First-principles data

| Compound | Case | Method | Remark | Log10 of the net rate per site in s⁻¹, ignoring competing reactions (150 °C) | Log10 of the net rate per site in s⁻¹, ignoring competing reactions (250 °C) | Log10 of the net rate per site in s⁻¹, ignoring competing reactions (350 °C) |
|---|---|---|---|---|---|---|
| amorphous Al<sub>2</sub>O<sub>3</sub> with 7.2×10¹⁴ OH/cm² | reaction [C2H3O2]* + Hf(NMe2)4 → NMe2* + [C2H3O2]Hf(NMe2)3* (Hf(NMe2)4 = tetrakis(dimethylamido)hafnium) at a full inhibitor layer of acetic acid (bound by AcOH + OH* → C2H3O2* + H2O; 5.4 per nm²), less one molecule per cell,, lateral cell area 1.11 nm², under 10 Pa of gas | transition-state theory on HSE06-D3(BJ)//r2SCAN+rVV10 | not checked against measurements; in the adsorbed product the ligand only bridges to the surface; one patch of a glass that a learned potential made; the product can fall back, so it assumes a further step that takes 1 s; the reference layer relaxed to a lower form; the slab has a lower form; with estimated vibrations | -17.3 | -15.2 | -14.5 |